* A-La<sub>2</sub>O<sub>3</sub>, Sr<sub>La</sub>: r2SCAN with HSE06 band edges (remark: r2SCAN misplaces the host's 4f levels; the host's gap may be too narrow; the carriers probably lie mostly on the host's atoms; this method missed its lab check) (+/-) transition level above the valence band 0.85 eV, (+/-) transition level below the conduction band 4.44 eV
* calcium interstitial in hydrogenated silicon nitride glass (SiN:H), 20 at.% hydrogen, average of the lowest-energy sites of the cells: DD-PBE0 on r2SCAN geometries (remark: not checked against measurements; the glass is a bond-switching model; the guest binds to a flaw of the glass in some cells; a charge between them is left out, as it didn't stay on the guest) (2+/0) transition level above the valence band 2.95 eV
* m-HfO<sub>2</sub>, Ir<sub>i</sub>, M<sub>tot</sub> = 1 μ_B at q = +2, M<sub>tot</sub> = 0 μ_B at q = +1: HISS (remark: this method missed its lab check) (2+/+) double donor level above the valence band 3.01 eV, (2+/+) double donor level below the conduction band 3.56 eV
* low quartz (SiO<sub>2</sub>), Cu<sub>Si</sub>, M<sub>tot</sub> = 2 μ_B at q = -1, M<sub>tot</sub> = 1 μ_B at q = -2: r2SCAN meta-GGA (remark: this method missed its lab check) (-/2-) double acceptor level above the valence band 4.05 eV, (-/2-) double acceptor level below the conduction band 2.56 eV
* bixbyite Sc<sub>2</sub>O<sub>3</sub>, As<sub>O</sub>: HSE06 hybrid DFT (remark: the host's gap may be too narrow; not checked against measurements) (3+/+) transition level above the valence band 2.72 eV, (3+/+) transition level below the conduction band 3.00 eV, (+/-) transition level above the valence band 3.64 eV, (+/-) transition level below the conduction band 2.08 eV
* GeAsSe (space group No. 52), P<sub>i</sub>: HSE06 hybrid DFT (remark: a lower state may be missing; the guest may have taken a host atom's site; this method missed its lab check) (2+/+) double donor level above the valence band 0.59 eV, (2+/+) double donor level below the conduction band 1.72 eV
* 4H-SiC (space group No. 186), Mo<sub>Si</sub>, ground-state configuration in each charge state: DD-r2SCAN (remark: its two charges lie on unlike sites or axes; not checked against measurements) (2+/+) double donor level above the valence band 0.61 eV, pressure dependence of the (+2/+1) level above E<sub>V</sub>, d(E<sub>T</sub> − E<sub>V</sub>)/dP 5 meV/GPa, pressure derivative of the (+2/+1) level depth below the conduction-band minimum -2 meV/GPa
* alpha-GeSe (space group Pnma), Sb on Se's site: HSE06 hybrid DFT (remark: may be too deep; not checked against measurements) (0/-) acceptor level above the valence band 0.29 eV, (0/-) acceptor level below the conduction band 1.08 eV
* wurtzite AlN (space group P63mc), interstitial Si: r2SCAN with HSE06 band edges (remark: a lower state may be missing; the host's gap may be too narrow) (0/-) acceptor level above the valence band 4.04 eV, (0/-) acceptor level below the conduction band 1.56 eV, (-/2-) double acceptor level above the valence band 4.78 eV, (-/2-) double acceptor level below the conduction band 0.81 eV
* Si, Ba<sub>Si</sub>: DD-RSH-CAM (remark: not converged with the cell's size; a charge may not be stable) (-/2-) double acceptor level above the valence band 1.08 eV, (-/2-) double acceptor level below the conduction band 0.01 eV
* Na on B's site in free-standing monolayer h-BN: r2SCAN+rVV10 (remark: such values missed their lab check) (+/0) donor level above the valence band -0.49 eV, vacuum-aligned ε(+1/0) -6.53 eV, (0/-) acceptor level above the valence band 2.82 eV, vacuum-aligned ε(0/-1) -3.22 eV, (-/2-) double acceptor level above the valence band 5.08 eV, vacuum-aligned ε(-1/-2) -0.96 eV
* CuAu-I ordered In<sub>0.5</sub>Ga<sub>0.5</sub>As (space group No. 115), nearest-neighbor V<sub>In</sub>–V<sub>As</sub> pair, chemically ordered alloy, most stable configuration at every charge state: DD-r2SCAN (remark: not checked against measurements) (+/0) donor level above the valence band 0.15 eV, pressure dependence of the (+1/0) level above E<sub>V</sub>, d(E<sub>T</sub> − E<sub>V</sub>)/dP -8 meV/GPa, pressure derivative of the (+1/0) level depth below the conduction-band minimum 108 meV/GPa
* baddeleyite (ZrO<sub>2</sub>), Ru<sub>i</sub>: G0W0@r2SCAN + r2SCAN relaxation energies (remark: a lower state may be missing; less sure for a partly filled d or f shell; the host's gap may be too narrow; not converged with the cell's size; not checked against measurements) (2+/+) double donor level above the valence band 2.77 eV, (+/0) donor level above the valence band 3.68 eV, (0/2-) transition level above the valence band 4.61 eV
* cuprite Cu<sub>2</sub>O, Sb<sub>Cu</sub>: G0W0@r2SCAN + r2SCAN relaxation energies (remark: spin-orbit coupling matters here, and is left out; not converged with the cell's size; not checked against measurements) (2+/+) double donor level above the valence band -0.01 eV
* interstitial Al atom in amorphous hydrogenated silicon carbonitride, a-SiCN:H, containing 39 at.% H, average of the lowest-energy sites of the cells: HSE06 on r2SCAN geometries (remark: not checked against measurements; the glass is a bond-switching model; charge or spin leaves the guest in some cells) (+/0) donor level above the valence band 3.02 eV
* Y adsorbed on free-standing single-layer 2H-MoTe<sub>2</sub>: dielectric-dependent range-separated hybrid r2SCAN (remark: the defect holds the carrier little better than the perfect sheet does; such values missed their lab check) (0/-) acceptor level above the valence band 1.71 eV, (0/-) acceptor level below the conduction band 0.20 eV, vacuum-aligned ε(0/-1) -3.69 eV
* 2H-WSe<sub>2</sub>, N<sub>i</sub>: HSE06 hybrid DFT (remark: not converged with the cell's size; a lower state may be missing; a charge may not be stable; this method missed its lab check) (+/0) donor level above the valence band 0.11 eV, (+/0) donor level below the conduction band 1.40 eV
* YAl<sub>3</sub>N<sub>4</sub> (space group No. 8), C<sub>i</sub>, alloy with ordered site occupancies: r2SCAN with HSE06 band edges (remark: a lower state may be missing; an unsure finite-size correction; the host's gap may be too narrow) (4+/2+) transition level above the valence band 0.75 eV, (4+/2+) transition level below the conduction band 2.96 eV
* GaP, O<sub>P</sub>, ground-state configuration in each charge state: DD-r2SCAN (remark: not checked against measurements) (0/-) acceptor level above the valence band 1.50 eV, pressure dependence of the (0/-1) level above E<sub>V</sub>, d(E<sub>T</sub> − E<sub>V</sub>)/dP -19 meV/GPa, pressure derivative of the (0/-1) level depth below the conduction-band minimum 1 meV/GPa
* rutile SnO2 (space group P42/mnm), interstitial Cl: DD-RSH-CAM (remark: a lower state may be missing; a charge may not be stable; the host's gap may be too wide; this method missed its lab check) (+/0) donor level above the valence band 3.53 eV, (+/0) donor level below the conduction band 0.61 eV, (0/-) acceptor level above the valence band 3.54 eV, (0/-) acceptor level below the conduction band 0.60 eV
* interstitial O in amorphous InGaZnO4 of low density (4.75 g/cm³), at a site where it rests at charge 0 as a peroxide ion, with O bonded to Ga at 1.84 Å, and O bonded to Zn at 1.90 Å, In at 2.18 Å: r2SCAN meta-GGA (remark: a learned potential made the glass; not checked against measurements, and a related check on crystals missed; one site in one model) (0/2-) transition level above the valence band 0.64 eV
* α-TeO2 (space group P41212), Na on Te's site: HSE06 hybrid DFT (remark: the host's gap may be too narrow) (+/-) transition level above the valence band 1.21 eV, (+/-) transition level below the conduction band 3.00 eV, (-/3-) transition level above the valence band 1.43 eV, (-/3-) transition level below the conduction band 2.77 eV
* alpha-Al2O3 (space group R-3c), Cr on Al's site: DD-RSH-CAM (remark: less sure for a partly filled d or f shell; the host's gap may be too wide; this method missed its lab check) (+/0) donor level above the valence band 1.89 eV, (+/0) donor level below the conduction band 8.09 eV, (0/-) acceptor level above the valence band 6.90 eV, (0/-) acceptor level below the conduction band 3.08 eV, (-/2-) double acceptor level above the valence band 9.35 eV, (-/2-) double acceptor level below the conduction band 0.63 eV
* α-Si3N4 (space group P31c), interstitial B: DD-RSH-CAM (remark: a lower state may be missing; a charge may not be stable; an unsure finite-size correction; the carriers may be the host's own; this method missed its lab check) (3-/5-) transition level above the valence band 7.08 eV, (3-/5-) transition level below the conduction band 0.17 eV